DFT results

| compound | symmetry | case | theory | remark | result |
|---|---|---|---|---|---|
| CoIrZrHf | F-43m | - | PBEsol | not the ground state | net magnetic moment μ 0.3 μ_B/atom |
| AlMgAsSe | R3m | - | PET-OMat-S (machine-learned potential) | - | average volume per atom 25 Å3/atom |
| Hg2Cd3Se4Te | Imm2 | +1% biaxial strain in the (100) plane | Stillinger-Weber (force field) | - | elastic strain energy 1.571 meV atom⁻¹; mean in-plane stress σ∥ (positive = tensile) 0.865 GPa |
| Hg6S2SeTe3 | C2/m | - | TM | - | density of states N(E) averaged over approximately EF ± 0.4 eV 0.470 states/eV per atom |